Calculated properties

crystal; space group; case; functional; remark; vacuum work function [eV]
Zr4CoPt; P4/mcc; (101) surface, 8.3 Å film; HSE06; -; 3.6
Zr3Te; -; (110) film, about 10 Å thick, with S for the outermost Te; PBEsol; -; 3.7
ordered HfAs₀.₅P₀.₅; No. 160; (112̄0) slab, 7.3-Å-thick slab; r2SCAN+SOC; -; 4.0
Ta5Mo3; C2/m; (010) surface, 6.4 Å film; r2SCAN+SOC; -; 3.9
Fe₂CoAl intermetallic; No. 216; (1 1 0) slab, 8.0-Å-thick slab; HSE06; doubtful; 4.9
Ta3MoAs3P; Cm; (010) surface, 8.4 Å film; PBEsol; -; 4.8
Pd₂NiAu intermetallic; No. 123; (1 1 0) slab, 5.9-Å-thick slab; PBEsol; -; 5.2
BiSbSeTe₂; -; Ge at the Sb position in a sheet, 1 in every 7 substituted; r2SCAN; doubtful; 5.3
AuC₂SiV₄; No. 187; (112̄0) slab, 4.4-Å-thick slab; PBEsol; -; 4.2
Y₅RuCu₄ intermetallic; No. 123; (1 0 1) slab, 10.0-Å-thick slab; r2SCAN; -; 3.4
WMo; -; (111) film, about 7 Å thick; HSE06; -; 4.3
hafnium zirconium copper silicide HfZrCuSi₄; No. 63; (0 0 1) slab, 9.1-Å-thick slab; PBEsol; -; 4.4
AuGeP₂; No. 122; (1 1 0) slab, 9.8-Å-thick slab; r2SCAN; -; 5.2
Hf6ZrTi2; P6/mmm; (10-10) surface, 8.4 Å film; PBEsol; -; 3.4
Ti3Ge; Cmcm; (100) surface, 9.0 Å film; LDA; -; 3.2
BaCu₂Al intermetallic; -; (101̄0)-oriented film, approximately 7 Å thick, indexed in the ordered unit cell, with Ag on the outermost Cu sites; LDA; -; 3.5